Calculated properties

[r²SCAN+rVV10] F-covered Ag(100) at a coverage of 9.0 F atoms/nm², starting from the clean surface, removal of one surface atom as Ag(g), in-plane supercell area: 1.33 nm2 (remark: not checked against measurements; an upper bound): removal energy at the easiest site found, with any ligands taken from the surface = 3.80 eV
[RPBE//r²SCAN+rVV10] initially bare 4H-SiC(11-20) after adsorption of 11.2 Cl per nm², removal of one surface atom as SiCl3(g), in-plane supercell area: 1.07 nm2 (remark: not checked against measurements; a rebuilt layer, which a real surface needn't reach; an upper bound): removal energy at the easiest site found, with any ligands taken from the surface = 1.64 eV
[RPBE//r²SCAN+rVV10] initially bare amorphous HfO2, after adsorbing 5.0 HBr per nm², removal of one surface atom as HfBr4(g), 1.20 nm² cell (remark: not checked against measurements; a rebuilt layer, which a real surface needn't reach; an upper bound; one patch of a glass that a learned potential made): removal energy at the easiest site found, with any ligands taken from the surface = 1.27 eV
[rev-vdW-DF2//r²SCAN+rVV10] adatom–rest-atom Si(111)(2×2) dosed from the pristine state to 7.8 adsorbed HBr per nm², removal of one surface atom as SiBr2(g), in-plane supercell area: 1.53 nm2 (remark: not checked against measurements; a rebuilt layer, which a real surface needn't reach; an upper bound): removal energy at the easiest site found, with any ligands taken from the surface = 1.26 eV